PET-OMat-S (machine-learned potential) predicts that NiPt5Zn4 in P4/mmm, tetragonal has a lowest optical phonon frequency at Γ (imaginary shown as negative) of 39.46 1/cm.
LDA predicts that TiAgAl in P63/mmc has a lowest optical phonon frequency at Γ (imaginary shown as negative) of 78.47 1/cm.